At the DFT-r2SCAN level, tetragonal TiVFeRu (P4mm) shows a distance between the nearest vanadium and iron atoms of 2.53 Å, a distance between the nearest vanadium and ruthenium atoms of 2.59 Å and a distance between the nearest titanium and iron atoms of 2.60 Å.
At the DFT-r2SCAN level, trigonal Sr$_3$Mg$_2$Cu$_2$P$_4$ (P$\bar{3}$m1) shows a distance between the nearest copper and phosphorus atoms of 2.42 Å, a distance between the nearest magnesium and phosphorus atoms of 2.54 Å and a distance between the nearest strontium and phosphorus atoms of 3.11 Å.
At the DFT-r2SCAN level, tetragonal NaYCr$_2$O$_8$ (I$\bar{4}$m2) shows a distance between the nearest chromium and oxygen atoms of 1.64 Å, a distance between the nearest yttrium and oxygen atoms of 2.32 Å and a distance between the nearest sodium and oxygen atoms of 2.36 Å.
At the DFT-r2SCAN level, monoclinic NaV$_2$AsO$_8$ (C2/m) shows a distance between the nearest vanadium and oxygen atoms of 1.60 Å, a distance between the nearest arsenic and oxygen atoms of 1.82 Å and a distance between the nearest sodium and oxygen atoms of 2.43 Å.
According to DFT-r2SCAN, hexagonal Hf$_4$ZnC$_3$ (P6$_3$/mmc) has a distance between the nearest hafnium and carbon atoms of 2.23 Å and a distance between the nearest hafnium and zinc atoms of 2.96 Å.
According to r2SCAN+rVV10, monoclinic K$_3$SmDy$_2$S$_6$ (C2/m) has a distance between the nearest dysprosium and sulfur atoms of 2.76 Å, a distance between the nearest samarium and sulfur atoms of 2.81 Å and a distance between the nearest potassium and sulfur atoms of 3.14 Å.
According to r2SCAN+rVV10, NaCdInCl6 (P-31c) has a distance between the nearest indium and chlorine atoms of 2.53 Å, a distance between the nearest cadmium and chlorine atoms of 2.62 Å and a distance between the nearest sodium and chlorine atoms of 2.80 Å.
At the DFT-r2SCAN level, rhombohedral LaMg$_2$Au$_4$In (R$\bar{3}$m) shows a distance between the nearest magnesium and gold atoms of 2.76 Å, a distance between the nearest gold and indium atoms of 2.92 Å and a distance between the nearest lanthanum and gold atoms of 3.18 Å.
According to r2SCAN+rVV10, rhombohedral Rb$_3$Ce$_3$ZrSe$_8$ (R$\bar{3}$m) has a distance between the nearest zirconium and selenium atoms of 2.74 Å, a distance between the nearest cerium and selenium atoms of 2.96 Å and a distance between the nearest rubidium and selenium atoms of 3.42 Å.
According to r2SCAN+rVV10, triclinic C$_{12}$H$_{14}$N$_2$O$_7$S (P$\bar{1}$) has a distance between the nearest hydrogen and oxygen atoms of 0.97 Å, a distance between the nearest hydrogen and nitrogen atoms of 1.01 Å, a distance between the nearest carbon and hydrogen atoms of 1.08 Å, a distance between the nearest carbon and oxygen atoms of 1.23 Å, a distance between the nearest carbon and nitrogen atoms of 1.34 Å and a d$_{NN}$(C–C) of 1.38 Å.
According to DFT-r2SCAN, Sr2MgCu4Ge3 (P-4m2) has a distance between the nearest copper and germanium atoms of 2.45 Å, a distance between the nearest magnesium and copper atoms of 2.57 Å and a distance between the nearest strontium and germanium atoms of 3.24 Å.
At the r2SCAN+rVV10 level, C28H32Cl2MnN8O2 (P-1) shows a distance between the nearest hydrogen and oxygen atoms of 0.99 Å, a distance between the nearest hydrogen and carbon atoms of 1.08 Å, a distance between the nearest nitrogen and carbon atoms of 1.33 Å, a d$_{NN}$(C–C) of 1.36 Å, a distance between the nearest hydrogen and chlorine atoms of 2.12 Å and a distance between the nearest nitrogen and manganese atoms of 2.22 Å.